First-principles data

α-quartz SiO2(10-10) with 7.6 vicinal silanols per nm², reaction O-H* + AlMe3 → O-AlMe2* + CH4 (first ligand exchange), 1.31 nm² cell; ωB97M-V//r2SCAN+rVV10 (remark: r2SCAN+rVV10 missed its lab check on barriers); Ea from the adsorbed state 0.61 eV; saddle-point energy relative to the separated reactants -0.51 eV; reverse activation barrier measured from the adsorbed final state 2.43 eV